Calculated properties

## Al8 As1 N7 in F-43m
GGA-PBEsol results
energy of mixing from AlAs and AlN in the F-43m structure: 246.0 meV/atom
Poisson's ratio (Hill average): 0.274
Vickers hardness (empirical estimate): 13.52 GPa
longitudinal speed of sound in a polycrystal: 9.155 km/s
transverse speed of sound in a polycrystal: 5.109 km/s
elastic Debye temperature: 744.6 K

## Al8As3N5 in I-4m2
HSE06 hybrid DFT results
remark: doubtful: it includes the strain energy of another functional's geometry
energy of mixing from AlAs and AlN in the F-43m structure: 449.4 meV/atom

## Al8 As7 N1 in F-43m
r2SCAN+rVV10 results
remark: doubtful: it includes the strain energy of another functional's geometry
energy of mixing from AlAs and AlN in the F-43m structure: 162.0 meV/atom